When F on O's site in amorphous InGaZnO4 of low density (5.24 g/cm³) (at an O site originally bonded to Ga at 1.81 Å, Ga at 1.86 Å, Zn at 2.00 Å, Fermi level at the conduction band minimum, against ½F2 and ½O2) is calculated with DD-PBE0 (remark: a learned potential made the glass; not checked against measurements; one site in one model), the formation energy in charge state +1 is -0.52 eV and the formation energy in charge state -1 is -0.34 eV.

When Ba$_5$Al$_5$Pb (#187) (r2SCAN-optimized geometry) is calculated with HSE06 + Boltzmann transport with a constant mean free path (remark: the same calculation in r2SCAN missed its lab check), the apparent carrier concentration from the magnitude of the mean Hall coefficient at 295 K is 0.947 ×10²² cm⁻³ and the carrier Hall mobility normalised to a mean free path of 1 nm at 295 K is 1.35 cm²/Vs.

We ran transition-state theory on optB88-vdW//r2SCAN+rVV10 on the reaction Mo(CO)6 → Mo(CO)5* + CO* on (2×1) oxygen-covered Mo(110) surface (½ ML in threefold sites) (in-plane cell area 1.12 nm², pressure of the gas 10 Pa) (remark: r2SCAN+rVV10 missed its lab check on sticking probabilities; no saddle was found; the product can fall back, so it assumes a further step that takes 1 s) and found that its log10(r$_{net}$ / s⁻¹) per site at 150 °C, competing reactions neglected is -6.9, its log10(r$_{net}$ / s⁻¹) per site at 250 °C, competing reactions neglected is -8.5, its log10(r$_{net}$ / s⁻¹) per site at 350 °C, competing reactions neglected is -9.6 and its log10(r$_{net}$ / s⁻¹) per site at 450 °C, competing reactions neglected is -10.4.

When the Si vacancy on Ni-terminated δ-Ni2Si(100) (ideal cut, lowest-energy termination) is calculated with PBEsol (remark: not checked against measurements; its lowest form is Ni vacancy plus Ni on Si's site), the E$_f$,eff (300 °C, stoichiometric bulk reference) is 1.52 eV.

When the gas-phase ion-pair formation e⁻ + ZrF(NH2) → ZrF⁺ + NH2⁻ + e⁻ is calculated with CCSD(T)//ωB97X-D3(BJ) (remark: not checked against measurements; a ground state's spin is unsure), the thermodynamic energy threshold E$_{thr}$ at 0 K is 10.32 eV.

When a shorted capacitor of tetragonal (P4mm) PbTiO3 (001) between Rh-ended RhAl(001) electrodes (16 cation planes thick, ending in TiO2 below and PbO above, CsCl-type RhAl strained to fit the film, abrupt single-domain model, polarized toward the top interface, planes counted from the interface that the polarization points away from) is calculated with r2SCAN+rVV10 (remark: not checked against measurements; the electrode is strained by up to 7.8%), the cation ⟨q$_{Bader}$⟩ in cation layer 1 is 2.22 e, the cation ⟨q$_{Bader}$⟩ in cation layer 2 is 1.43 e, the cation ⟨q$_{Bader}$⟩ in cation layer 3 is 2.29 e, the cation ⟨q$_{Bader}$⟩ in cation layer 4 is 1.43 e, the cation ⟨q$_{Bader}$⟩ in cation layer 5 is 2.29 e and the cation ⟨q$_{Bader}$⟩ in cation layer 6 is 1.43 e.

When the reaction O-H* + MoO2Cl2 → O-MoOCl2(OH)* on amorphous WO$_3$ with 4.1 × 10¹⁴ OH/cm² (model of W native oxide) (in-plane cell area 1.46 nm², pressure of the gas 10 Pa) is calculated with transition-state theory on ωB97M-V//r2SCAN+rVV10 (remark: r2SCAN+rVV10 missed its lab check on sticking probabilities; one patch of a glass that a learned potential made; with estimated vibrations), the log10 of the surface reaction rate constant relative to the adsorbed state, k in s⁻¹, T = 250 °C is 7.6.

When a vacuum-separated HfO$_2$ (112) slab containing 8 cation planes and constructed from the tetragonal structure (space group P42/nmc) (H$_2$O adsorbed on both surfaces at 4 per 36 Å² each, indexed to lattice parameters 3.6, 3.6 and 5.2 Å) is calculated with r2SCAN on r2SCAN+rVV10 geometries (remark: not checked against measurements; it may have no barrier to the lower form; only metastable), the E$_{rel}$ w.r.t. monoclinic P21/c bulk and H$_2$O(g) at 0 K is -24.4 meV per cation.

We ran r2SCAN+rVV10 on a C atom (in C6H7; bonded to 3 C, and to Ti of the surface) of reacted Pt(MeCp)Me3 (split into C3H9Pt (on Si and Ti) and C6H7 (on Ti)) on bare C54-TiSi2(001) (coverage 0.64 per nm²) (remark: the thin slab distorts; the surface is metastable, as it has a lower form; other products may be lower) and found that its d$_{min}$(C–C) is 1.42 angstrom, its largest bond length d(C–C) is 1.49 angstrom, its length of the C-Ti bond to the substrate is 2.51 angstrom and its height h above the top non-H atom of the adsorbate-free slab is 2.7 angstrom.

We ran r2SCAN on a Zn atom (bonded to 4 O; 3.42 Å from the defect) at an O vacancy holding one H (charge +1; as H on metal; the missing O was bonded to 2 In, 1 Ga and 1 Zn; nearest metals Ga at 2.0 Å, In at 2.3 Å, In at 2.5 Å, Zn at 2.5 Å and In at 3.4 Å) in amorphous InGaZnO_x (In/Ga/Zn molar ratio 5/1/3) (remark: not checked against measurements; a learned potential made the glass; without the cell's charged background, about 0.2 eV higher per unit of positive charge; with the core hole its sign may differ) and found that its Zn 1s BE shift (initial state only) vs. mean Zn BE of the defect-free film is 0.06 eV and its defect-induced initial-state shift in the Zn 1s binding energy of the same atom is 0.09 eV.

We ran r2SCAN+rVV10 on Be/Hf co-substituted wurtzite AlN with cation-site fractions of 4.17% Be and 4.17% Hf (zero stress, one Al$_{44}$Be$_2$Hf$_2$N$_{48}$ special quasirandom structure (SQS)) and found that its ε$_⊥$(0) relative to c at fixed strain is 8.19 and its static k value along c at fixed strain is 9.84.

We ran r2SCAN on In substituting for Si (In$_\text{Si}$) in fluorite-type cobalt disilicide (remark: not checked against measurements) and found that its diagonal component of the isotropic elastic dipole tensor, P$_{11}$ = P$_{22}$ = P$_{33}$ (positive for lattice expansion) is 13.1 eV.

We ran r2SCAN+rVV10 on halite-type Ga$_{0.75}$Sc$_{0.25}$N with gadolinium replacing 8.33% of the host cations (zero stress, one Ga$_{32}$Sc$_{12}$Gd$_4$N$_{48}$ special quasirandom structure (SQS)) and found that its Bader charge of Ga (average) is 1.67 e, its Bader charge of Sc (average) is 1.92 e, its Bader charge of Gd (average) is 1.92 e and its Bader charge of N (average) is -1.75 e.

When the reaction SiCl4(g) → SiCl3* + Cl* (dissociative adsorption; SiCl3 goes to the C atom and Cl to the Si atom) at an atom of a step's edge and the lower terrace's nearest (bare C and bare Si) on otherwise H-covered 4H-SiC(0001) with bilayer steps (2.62 nm² cell) is calculated with RPBE//r2SCAN+rVV10 (remark: r2SCAN+rVV10 missed its lab check on barriers), the ΔE‡ (from the adsorbed state) is 0.72 eV, the relative energy of the transition state (zero = separated reactants) is 0.93 eV, the reverse activation barrier E$_a$(rev) is 1.76 eV and the overall kinetic barrier (largest cumulative energy climb between any state and a later one) is 0.93 eV.

We ran PBE0-D3(BJ)//ωB97X-D3(BJ) on the gas-phase dissociative ionization e⁻ + NEt2 → CH3CH2NCH2⁺ + CH3 + 2 e⁻ (parent molecule: diethylaminyl radical) (remark: not checked against measurements) and found that its thermodynamic energy threshold E$_{thr}$ at 0 K is 9.84 eV.

We ran HSE06 on a single nitrogen vacancy near the interface of fully strained Al$_{0.25}$Ga$_{0.75}$N on (0001)-oriented GaN (1.6 Å into the Al0.25Ga0.75N from interface 2, the N face, (000-1), of GaN against Al0.25Ga0.75N, at a site bonded to 1 Al + 3 Ga) (remark: one site in one model; one charge is only metastable; this method missed its lab check) and found that its E$_T$,vert(0→-1) − E$_V$(GaN) is 3.89 eV, its Franck-Condon shift in the final state of the 0 → -1 charge transition is 0.61 eV, its E$_T$,vert(-1→0) − E$_V$(GaN) is 2.50 eV, its Franck-Condon shift in the final state of the -1 → 0 charge transition is 0.78 eV and its ΔQ (0/-1) is 2.8 amu^½ Å.